{"compound": "GaRhSb", "space_group": "F-43m", "method": "OFR2", "density of states within about 0.4 eV of the Fermi level [states/eV per atom]": 0.405}
{"compound": "HfVS4", "space_group": "P-3m1", "method": "r²SCAN+D3(BJ)", "density of states within about 0.4 eV of the Fermi level [states/eV per atom]": 0.376, "spin polarisation near the Fermi level [%]": 87.62, "largest spin moment on one atom [μB]": 1.263}
{"compound": "RhCr2N", "space_group": "P-6m2", "method": "r²SCAN+rVV10", "density of states within about 0.4 eV of the Fermi level [states/eV per atom]": 0.836}
{"compound": "RuMoNb6", "space_group": "I4/mmm", "method": "DFT (PBEsol)", "density of states within about 0.4 eV of the Fermi level [states/eV per atom]": 0.712}
{"compound": "IrO2", "space_group": "P42/mnm", "system": "Mn substituting for Ir, 1 in 8", "method": "DFT (r2SCAN)", "density of states within about 0.4 eV of the Fermi level [states/eV per atom]": 0.422, "spin polarisation near the Fermi level [%]": 6.16, "net spin moment of the cell [μB]": 1.564, "largest spin moment on one atom [μB]": 2.588}
{"compound": "ordered LaFeGe0.5Si0.5", "space_group": "P4mm", "method": "hybrid DFT (HSE06)", "density of states within about 0.4 eV of the Fermi level [states/eV per atom]": 0.643}
{"compound": "InSn3Te4", "space_group": "P4/mmm", "system": "neutral Te vacancy (next to 6 Sn), 32-atom cell", "method": "DFT (r2SCAN)", "remark": "doubtful", "density of states within about 0.4 eV of the Fermi level [states/eV per atom]": 0.278}
{"compound": "ordered AlAs0.5P0.5", "space_group": "P4/mmm", "method": "DFT (r2SCAN)", "remark": "doubtful", "density of states within about 0.4 eV of the Fermi level [states/eV per atom]": 0.335}
{"compound": "SrAuP", "space_group": "I-4m2", "system": "neutral P-on-Au antisite, 30-atom cell", "method": "DFT (r2SCAN)", "density of states within about 0.4 eV of the Fermi level [states/eV per atom]": 0.224}
{"compound": "Y3Au2Al", "space_group": "P4/mmm", "system": "neutral B interstitial, 24-atom cell", "method": "DFT (r2SCAN)", "density of states within about 0.4 eV of the Fermi level [states/eV per atom]": 0.525}
{"compound": "LaRhAl5", "space_group": "P4/mmm", "system": "Hg substituting for Al (3-fold site), 1 in 20", "method": "DFT (r2SCAN)", "density of states within about 0.4 eV of the Fermi level [states/eV per atom]": 0.281}
{"compound": "PdCoSi4", "space_group": "R-3m", "method": "HSE12", "density of states within about 0.4 eV of the Fermi level [states/eV per atom]": 0.143}
{"compound": "InCuAg4", "space_group": "Cm", "method": "HSE12", "density of states within about 0.4 eV of the Fermi level [states/eV per atom]": 0.219}
{"compound": "Fe3CrNb2", "space_group": "R-3m", "method": "DFT (PBEsol)", "density of states within about 0.4 eV of the Fermi level [states/eV per atom]": 1.345}
{"compound": "BiLa6As3Te2", "space_group": "P-1", "system": "neutral tellurium-on-arsenic antisite defect (site 2 of 2), 36-atom cell", "method": "DFT (PBEsol)", "density of states within about 0.4 eV of the Fermi level [states/eV per atom]": 0.409}
{"compound": "Sn2NiSrGe", "space_group": "I4mm", "system": "neutral germanium-site vacancy, 25-atom cell", "method": "BEEF-vdW", "density of states within about 0.4 eV of the Fermi level [states/eV per atom]": 0.394}